Calculated properties

Calculations on the substitutional-interstitial W-H pair (W on the Ru site) in Ru (space group P6_3/mmc, hexagonal) (2.00 Å pair in a 96-site cell, 4 host atoms common to both first shells, H–Ru coordination number 5) with r2SCAN meta-GGA yield a change in the relaxation volume on pairing of -0.1 Å³, a largest displacement of a host atom of 0.05 Å, a Bader charge of W of 0.90 e, a shortest W-Ru distance of 2.62 Å, a displacement of W off the lattice site of 0.05 Å and a Bader charge of H of -0.24 e.

With r2SCAN meta-GGA, we obtain for the substitutional-interstitial Cl-H pair (Cl on the Mo site) in Mo (space group Im-3m, cubic) (108-site supercell, pair separation 3.29 Å, 1 common host neighbor, H coordinated by 4 Mo) a change in the relaxation volume on pairing of -0.2 Å³, a largest displacement of a host atom of 0.12 Å, a Bader charge of Cl of -0.79 e, a shortest Cl-Mo distance of 2.52 Å, a displacement of Cl off the lattice site of 0.36 Å and a Bader charge of H of -0.52 e.